DFT results

PBEsol run on Na3Al(PO4)2 (R3) finished: volume = 11.2 Å³ per atom